When diffusion of the pair of substitutional Sn and a vacancy on Cu sites along the (211) twin boundary in θ-CuAl2 is calculated with DFT-PBEsol (remark: not checked against measurements; the defect's lowest form includes an antisite, and might come apart), the segregation energy relative to the same defect in bulk CuAl$_{2}$ (negative = favourable) is -0.61 eV.